| compound | space group | case | theory | total spin moment ms of the cell [μB] | maximum local spin moment [μB] |
|---|---|---|---|---|---|
| ilmenite nickel(II) titanate | No. 148 | Al substitutional on Ni, substitution level 1/8 | LDA+U | 13 | 1.658 |
| SnMg4Si3N8 | No. 81 | neutral N monovacancy (next to 1 Si), 32-atom host supercell | PBEsol | 0.999 | 0.151 |